Simulation summary

reaction 3 Ir(C2H4)2Cp(g) + 1/2 Si2Cl6(g) + 3 H2(g) → Ir3Si(s) + 3 CpH(g) + 6 C2H4(g) + 3 HCl(g) by optB88-vdW//rev-vdW-DF2 (remark: this method missed its lab check, putting depositions too far uphill) => reaction energy (electronic) 0.56 eV, free energy of reaction, ΔGr, at 200 °C and a partial pressure of 1 bar for each gas -3.95 eV, free energy of reaction, ΔGr, at 300 °C and a partial pressure of 1 bar for each gas -4.86 eV, free energy of reaction, ΔGr, at 400 °C and a partial pressure of 1 bar for each gas -5.74 eV
reaction Ru(PhEt)(chd)(g) + 8 O2(g) → Ru(s) + C6H6(g) + 8 CO2(g) + 6 H2(g), PhEt: ethylbenzene, chd: 1,3-cyclohexadiene by r2SCAN+rVV10//rev-vdW-DF2 (remark: this method missed its lab check, putting depositions too far uphill) => reaction energy (electronic) -30.55 eV, free energy of reaction, ΔGr, at 200 °C and a partial pressure of 1 bar for each gas -34.89 eV, free energy of reaction, ΔGr, at 300 °C and a partial pressure of 1 bar for each gas -35.60 eV, free energy of reaction, ΔGr, at 400 °C and a partial pressure of 1 bar for each gas -36.33 eV
reaction Ta(N(CH3)2)5(g) + 2 SiH3N(CH3)2(g) → TaSi2(s) + 2 CH3NCH2(g) + 5 HCN(g) + 13/2 H2(g) + 5 CH4(g) by r2SCAN+rVV10//rev-vdW-DF2 (remark: this method missed its lab check, putting depositions too far uphill) => reaction energy (electronic) 9.75 eV, free energy of reaction, ΔGr, at 200 °C and a partial pressure of 1 bar for each gas -2.33 eV, free energy of reaction, ΔGr, at 300 °C and a partial pressure of 1 bar for each gas -4.47 eV, free energy of reaction, ΔGr, at 400 °C and a partial pressure of 1 bar for each gas -6.62 eV
reaction Rh(hfac)(CO)2(g) + Zn(C2H5)2(g) → Rh(s) + Zn(C2H5)(hfac)(g) + 1/2 C2H4(g) + 1/2 C2H6(g) + 2 CO(g), hfac: hexafluoroacetylacetonate by RPBE//rev-vdW-DF2 (remark: this method missed its lab check, putting depositions too far uphill) => reaction energy (electronic) 0.61 eV, free energy of reaction, ΔGr, at 200 °C and a partial pressure of 1 bar for each gas -0.87 eV, free energy of reaction, ΔGr, at 300 °C and a partial pressure of 1 bar for each gas -1.15 eV, free energy of reaction, ΔGr, at 400 °C and a partial pressure of 1 bar for each gas -1.43 eV
reaction 4 Al(CH3)3(g) + 1/2 [ScI3]2(g) → Al3Sc(s) + AlI3(g) + 6 C2H6(g) by optB88-vdW//rev-vdW-DF2 (remark: this method missed its lab check, putting depositions too far uphill) => reaction energy (electronic) -2.74 eV, free energy of reaction, ΔGr, at 200 °C and a partial pressure of 1 bar for each gas -2.41 eV, free energy of reaction, ΔGr, at 300 °C and a partial pressure of 1 bar for each gas -2.43 eV, free energy of reaction, ΔGr, at 400 °C and a partial pressure of 1 bar for each gas -2.43 eV
the reaction TiCl4(g) + 2 Si2H6(g) → TiSi2(s) + 2 SiCl2(g) + 6 H2(g) by rev-vdW-DF2 (remark: this method missed its lab check, putting depositions too far uphill) => reaction energy (electronic) 2.10 eV, free energy of reaction, ΔGr, at 200 °C and a partial pressure of 1 bar for each gas -0.89 eV, free energy of reaction, ΔGr, at 300 °C and a partial pressure of 1 bar for each gas -1.45 eV, free energy of reaction, ΔGr, at 400 °C and a partial pressure of 1 bar for each gas -2.01 eV
the reaction 17 NiSi(s) + Ni(CH2CHCH2)Cp(g) → 9 Ni2Si(s) + 8 SiC(s) + 5 H2(g) by r2SCAN+rVV10//rev-vdW-DF2 (remark: this method missed its lab check, putting depositions too far uphill) => reaction energy (electronic) -4.73 eV, free energy of reaction, ΔGr, at 200 °C and a partial pressure of 1 bar for each gas -7.48 eV, free energy of reaction, ΔGr, at 300 °C and a partial pressure of 1 bar for each gas -7.86 eV, free energy of reaction, ΔGr, at 400 °C and a partial pressure of 1 bar for each gas -8.22 eV
reaction Ni(dmap)2(g) + 2 SiH3CH3(g) → NiSi2(s) + 2 CH3CHCHN(CH3)CH3(g) + 2 CO(g) + 7 H2(g), dmap: 1-dimethylamino-2-propoxide by RPBE//rev-vdW-DF2 (remark: this method missed its lab check, putting depositions too far uphill) => reaction energy (electronic) 2.82 eV, free energy of reaction, ΔGr, at 200 °C and a partial pressure of 1 bar for each gas -3.61 eV, free energy of reaction, ΔGr, at 300 °C and a partial pressure of 1 bar for each gas -4.72 eV, free energy of reaction, ΔGr, at 400 °C and a partial pressure of 1 bar for each gas -5.84 eV
reaction Ti(N(CH3)2)2Cl2(g) + Al(CH3)3(g) + 3/2 H2(g) → TiAl(s) + 2 CH3NCH2(g) + 3 CH4(g) + 2 HCl(g) by rev-vdW-DF2 (remark: this method missed its lab check, putting depositions too far uphill) => reaction energy (electronic) 3.34 eV, free energy of reaction, ΔGr, at 200 °C and a partial pressure of 1 bar for each gas 1.27 eV, free energy of reaction, ΔGr, at 300 °C and a partial pressure of 1 bar for each gas 0.86 eV, free energy of reaction, ΔGr, at 400 °C and a partial pressure of 1 bar for each gas 0.46 eV
the reaction Ni(tmeda)Cl2(g) + 4 SiH3Cl(g) → NiSi(s) + tmeda(g) + 3 SiCl2(g) + 6 H2(g), tmeda: tetramethylethylenediamine by RPBE//rev-vdW-DF2 (remark: this method missed its lab check, putting depositions too far uphill) => reaction energy (electronic) 1.87 eV, free energy of reaction, ΔGr, at 200 °C and a partial pressure of 1 bar for each gas -1.72 eV, free energy of reaction, ΔGr, at 300 °C and a partial pressure of 1 bar for each gas -2.38 eV, free energy of reaction, ΔGr, at 400 °C and a partial pressure of 1 bar for each gas -3.04 eV
reaction 1.321 TaSi2(s) + TaF5(g) → 0.4643 Ta5Si3(s) + 5/4 SiF4(g) by optB88-vdW//rev-vdW-DF2 (remark: this method missed its lab check, putting depositions too far uphill) => reaction energy (electronic) -1.34 eV, free energy of reaction, ΔGr, at 200 °C and a partial pressure of 1 bar for each gas -1.32 eV, free energy of reaction, ΔGr, at 300 °C and a partial pressure of 1 bar for each gas -1.33 eV, free energy of reaction, ΔGr, at 400 °C and a partial pressure of 1 bar for each gas -1.33 eV
reaction Co(acac)2(g) + 2 SiH4(g) → CoSi2(s) + 2 CH2CCHCCH(g) + 3 H2(g) + 4 H2O(g), acac: acetylacetonate by RPBE//rev-vdW-DF2 (remark: this method missed its lab check, putting depositions too far uphill) => reaction energy (electronic) 4.99 eV, free energy of reaction, ΔGr, at 200 °C and a partial pressure of 1 bar for each gas 0.20 eV, free energy of reaction, ΔGr, at 300 °C and a partial pressure of 1 bar for each gas -0.72 eV, free energy of reaction, ΔGr, at 400 °C and a partial pressure of 1 bar for each gas -1.64 eV
reaction TiCl4(g) + 3 Al(CH3)3(g) → Al3Ti(s) + 5/2 C2H6(g) + 4 CH3Cl(g) by RPBE//rev-vdW-DF2 (remark: this method missed its lab check, putting depositions too far uphill) => reaction energy (electronic) 2.60 eV, free energy of reaction, ΔGr, at 200 °C and a partial pressure of 1 bar for each gas 2.36 eV, free energy of reaction, ΔGr, at 300 °C and a partial pressure of 1 bar for each gas 2.25 eV, free energy of reaction, ΔGr, at 400 °C and a partial pressure of 1 bar for each gas 2.17 eV
reaction CoH(PF3)4(g) + SiH3N(CH3)2(g) → CoSi(s) + 4 PF3(g) + CH3NCH2(g) + 5/2 H2(g) by r2SCAN+rVV10//rev-vdW-DF2 (remark: this method missed its lab check, putting depositions too far uphill) => reaction energy (electronic) 3.28 eV, free energy of reaction, ΔGr, at 200 °C and a partial pressure of 1 bar for each gas -0.98 eV, free energy of reaction, ΔGr, at 300 °C and a partial pressure of 1 bar for each gas -1.76 eV, free energy of reaction, ΔGr, at 400 °C and a partial pressure of 1 bar for each gas -2.53 eV
reaction Al(CH3CH(CH2)CH3)3(g) + RuCp2(g) → RuAl(s) + 2 CpH(g) + 3 CH3C(CH2)CH3(g) + 1/2 H2(g) by optB88-vdW//rev-vdW-DF2 (remark: this method missed its lab check, putting depositions too far uphill) => reaction energy (electronic) 0.90 eV, free energy of reaction, ΔGr, at 200 °C and a partial pressure of 1 bar for each gas -2.14 eV, free energy of reaction, ΔGr, at 300 °C and a partial pressure of 1 bar for each gas -2.71 eV, free energy of reaction, ΔGr, at 400 °C and a partial pressure of 1 bar for each gas -3.28 eV
the reaction MoF6(g) + 3/2 CH3OH(g) → Mo(s) + 3/2 CO(g) + 6 HF(g) by optB88-vdW//rev-vdW-DF2 (remark: this method missed its lab check, putting depositions too far uphill) => reaction energy (electronic) 4.10 eV, free energy of reaction, ΔGr, at 200 °C and a partial pressure of 1 bar for each gas 0.46 eV, free energy of reaction, ΔGr, at 300 °C and a partial pressure of 1 bar for each gas -0.24 eV, free energy of reaction, ΔGr, at 400 °C and a partial pressure of 1 bar for each gas -0.93 eV
reaction WOCl4(g) + 5/3 Si3H8(g) → WSi2(s) + 2 SiCl2(g) + SiO(g) + 20/3 H2(g) by r2SCAN+rVV10//rev-vdW-DF2 (remark: this method missed its lab check, putting depositions too far uphill) => reaction energy (electronic) 1.47 eV, free energy of reaction, ΔGr, at 200 °C and a partial pressure of 1 bar for each gas -2.76 eV, free energy of reaction, ΔGr, at 300 °C and a partial pressure of 1 bar for each gas -3.55 eV, free energy of reaction, ΔGr, at 400 °C and a partial pressure of 1 bar for each gas -4.35 eV
reaction 1/2 [RhCl(PF3)2]2(g) + SiHCl3(g) + 3/2 H2(g) → RhSi(s) + 2 PF3(g) + 4 HCl(g) by RPBE//rev-vdW-DF2 (remark: this method missed its lab check, putting depositions too far uphill) => reaction energy (electronic) 1.46 eV, free energy of reaction, ΔGr, at 200 °C and a partial pressure of 1 bar for each gas -0.87 eV, free energy of reaction, ΔGr, at 300 °C and a partial pressure of 1 bar for each gas -1.33 eV, free energy of reaction, ΔGr, at 400 °C and a partial pressure of 1 bar for each gas -1.77 eV
reaction 3 Mo(CO)6(g) + SiH4(g) → Mo3Si(s) + 18 CO(g) + 2 H2(g) by r2SCAN+rVV10//rev-vdW-DF2 (remark: this method missed its lab check, putting depositions too far uphill) => reaction energy (electronic) 14.23 eV, free energy of reaction, ΔGr, at 200 °C and a partial pressure of 1 bar for each gas 2.46 eV, free energy of reaction, ΔGr, at 300 °C and a partial pressure of 1 bar for each gas 0.23 eV, free energy of reaction, ΔGr, at 400 °C and a partial pressure of 1 bar for each gas -1.98 eV
the reaction Rh(acac)(CO)2(g) + 1/2 [Al(N(CH3)2)3]2(g) → RhAl(s) + CH3CCC(CH3)O(g) + 1/2 HN(CH3)2(g) + 5/2 CH3NCH2(g) + 2 CO(g) + 1/2 H2(g) + H2O(g), acac: acetylacetonate by r2SCAN+rVV10//rev-vdW-DF2 (remark: this method missed its lab check, putting depositions too far uphill) => reaction energy (electronic) 6.27 eV, free energy of reaction, ΔGr, at 200 °C and a partial pressure of 1 bar for each gas 1.03 eV, free energy of reaction, ΔGr, at 300 °C and a partial pressure of 1 bar for each gas 0.06 eV, free energy of reaction, ΔGr, at 400 °C and a partial pressure of 1 bar for each gas -0.91 eV
reaction IrCp(CO)2(g) + 23/2 N2O(g) → Ir(s) + 5 CO2(g) + 2 CO(g) + H2(g) + 23/2 N2(g) + 3/2 H2O(g) by r2SCAN+rVV10//rev-vdW-DF2 (remark: this method missed its lab check, putting depositions too far uphill) => reaction energy (electronic) -27.18 eV, free energy of reaction, ΔGr, at 200 °C and a partial pressure of 1 bar for each gas -33.81 eV, free energy of reaction, ΔGr, at 300 °C and a partial pressure of 1 bar for each gas -35.03 eV, free energy of reaction, ΔGr, at 400 °C and a partial pressure of 1 bar for each gas -36.28 eV
reaction 5 CoSi(s) + Co(CO)4(g) → 3 Co2Si(s) + 2 SiO2(s) + 4 C(s) by r2SCAN+rVV10//rev-vdW-DF2 (remark: this method missed its lab check, putting depositions too far uphill) => reaction energy (electronic) -11.63 eV, free energy of reaction, ΔGr, at 200 °C and a partial pressure of 1 bar for each gas -9.82 eV, free energy of reaction, ΔGr, at 300 °C and a partial pressure of 1 bar for each gas -9.47 eV, free energy of reaction, ΔGr, at 400 °C and a partial pressure of 1 bar for each gas -9.12 eV
reaction Ru(tmm)(CO)3(g) + 20/3 [Al(CH3)2Cl]2(g) + 4/3 H2(g) → RuAl2(s) + 14/3 AlH(CH3)2(g) + 20/3 Al(CH3)Cl2(g) + 2 C2H2(g) + 3 CO(g) + 32/3 CH3(g), tmm: trimethylenemethane by RPBE//rev-vdW-DF2 (remark: this method missed its lab check, putting depositions too far uphill) => reaction energy (electronic) 31.55 eV, free energy of reaction, ΔGr, at 200 °C and a partial pressure of 1 bar for each gas 15.74 eV, free energy of reaction, ΔGr, at 300 °C and a partial pressure of 1 bar for each gas 12.88 eV, free energy of reaction, ΔGr, at 400 °C and a partial pressure of 1 bar for each gas 10.05 eV
reaction 3 CoSi(s) + Si3H8(g) → 3 CoSi2(s) + 4 H2(g) by rev-vdW-DF2 (remark: not checked against measurements) => reaction energy (electronic) -1.36 eV, free energy of reaction, ΔGr, at 200 °C and a partial pressure of 1 bar for each gas -2.82 eV, free energy of reaction, ΔGr, at 300 °C and a partial pressure of 1 bar for each gas -3.09 eV, free energy of reaction, ΔGr, at 400 °C and a partial pressure of 1 bar for each gas -3.36 eV
reaction RuCl4(g) → 1/2 [RuCl4]2(g) by RPBE//rev-vdW-DF2 (remark: this method missed its lab check, putting depositions too far uphill) => reaction energy (electronic) -0.13 eV, free energy of reaction, ΔGr, at 200 °C and a partial pressure of 1 bar for each gas 0.30 eV, free energy of reaction, ΔGr, at 300 °C and a partial pressure of 1 bar for each gas 0.38 eV, free energy of reaction, ΔGr, at 400 °C and a partial pressure of 1 bar for each gas 0.46 eV
the reaction IrH(PF3)4(g) + SiH4(g) → IrSi(s) + 4 PF3(g) + 5/2 H2(g) by optB88-vdW//rev-vdW-DF2 (remark: this method missed its lab check, putting depositions too far uphill) => reaction energy (electronic) 0.59 eV, free energy of reaction, ΔGr, at 200 °C and a partial pressure of 1 bar for each gas -2.83 eV, free energy of reaction, ΔGr, at 300 °C and a partial pressure of 1 bar for each gas -3.47 eV, free energy of reaction, ΔGr, at 400 °C and a partial pressure of 1 bar for each gas -4.11 eV
reaction Ni(CH2CHCH2)Cp(g) + 5 Al(CH3)3(g) → NiAl3(s) + 2 AlCp(g) + 13/2 C2H2(g) + 16 H2(g) by optB88-vdW//rev-vdW-DF2 (remark: this method missed its lab check, putting depositions too far uphill) => reaction energy (electronic) 21.33 eV, free energy of reaction, ΔGr, at 200 °C and a partial pressure of 1 bar for each gas 8.56 eV, free energy of reaction, ΔGr, at 300 °C and a partial pressure of 1 bar for each gas 6.52 eV, free energy of reaction, ΔGr, at 400 °C and a partial pressure of 1 bar for each gas 4.45 eV
reaction Co(iPr-amd)2(g) + Al(CH3CH(CH2)CH3)3(g) → CoAl(s) + 3 CH3C(CH2)CH3(g) + 10/3 CH3CCH(g) + 2 CH3CN(g) + 2 HCN(g) + 47/6 H2(g), iPr-amd: N,N'-diisopropylacetamidinate by r2SCAN+rVV10//rev-vdW-DF2 (remark: this method missed its lab check, putting depositions too far uphill) => reaction energy (electronic) 17.22 eV, free energy of reaction, ΔGr, at 200 °C and a partial pressure of 1 bar for each gas 3.19 eV, free energy of reaction, ΔGr, at 300 °C and a partial pressure of 1 bar for each gas 0.78 eV, free energy of reaction, ΔGr, at 400 °C and a partial pressure of 1 bar for each gas -1.64 eV
reaction Al(CH3)3(g) + 1/2 [NiCl2]2(g) → Ni(s) + Al(CH3)Cl2(g) + 2 CH3(g) by RPBE//rev-vdW-DF2 (remark: this method missed its lab check, putting depositions too far uphill) => reaction energy (electronic) 0.59 eV, free energy of reaction, ΔGr, at 200 °C and a partial pressure of 1 bar for each gas -0.40 eV, free energy of reaction, ΔGr, at 300 °C and a partial pressure of 1 bar for each gas -0.57 eV, free energy of reaction, ΔGr, at 400 °C and a partial pressure of 1 bar for each gas -0.74 eV
reaction 3/2 [RhCl3]2(g) + 17/6 Si3H8(g) → Rh3Si4(s) + 9/2 SiCl2(g) + 34/3 H2(g) by r2SCAN+rVV10//rev-vdW-DF2 (remark: this method missed its lab check, putting depositions too far uphill) => reaction energy (electronic) -10.91 eV, free energy of reaction, ΔGr, at 200 °C and a partial pressure of 1 bar for each gas -17.55 eV, free energy of reaction, ΔGr, at 300 °C and a partial pressure of 1 bar for each gas -18.78 eV, free energy of reaction, ΔGr, at 400 °C and a partial pressure of 1 bar for each gas -20.02 eV
reaction TaF5(g) + H2(g) + NH3(g) → TaN(s) + 5 HF(g) by optB88-vdW//rev-vdW-DF2 (remark: this method missed its lab check, putting depositions too far uphill) => reaction energy (electronic) 3.83 eV, free energy of reaction, ΔGr, at 200 °C and a partial pressure of 1 bar for each gas 2.70 eV, free energy of reaction, ΔGr, at 300 °C and a partial pressure of 1 bar for each gas 2.46 eV, free energy of reaction, ΔGr, at 400 °C and a partial pressure of 1 bar for each gas 2.22 eV
reaction 4/3 RuAl(s) + RuCl4(g) → 4/3 AlCl3(s) + 7/3 Ru(s) by optB88-vdW//rev-vdW-DF2 (remark: this method missed its lab check, putting depositions too far uphill) => reaction energy (electronic) -6.16 eV, free energy of reaction, ΔGr, at 200 °C and a partial pressure of 1 bar for each gas -4.99 eV, free energy of reaction, ΔGr, at 300 °C and a partial pressure of 1 bar for each gas -4.76 eV, free energy of reaction, ΔGr, at 400 °C and a partial pressure of 1 bar for each gas -4.54 eV